DFT results

Calculations on the (110) face of thortveitite-type Mg2As2O7 [C2/m, No. 12] (10.3 Å film) with DFT (PBE) yield an EA of 4.47 eV.
With DFT (PBEsol), we obtain for the (11-20) face of hexagonal K1 Nb1 S2 [P63/mmc, No. 194] (6.8 Å film) an EA of 2.45 eV.
With DFT (PBEsol), we obtain for the (001) face of monoclinic HfO2 [P21/c, No. 14] (13.2 Å film) an EA of 3.38 eV. Experimentally, HfO2 (phase not stated) has an electron affinity of 2.7 eV.
With HSE06@PBE, we obtain for a sheet of Mo4TeSeS6 (remark: doubtful) an EA of 3.34 eV.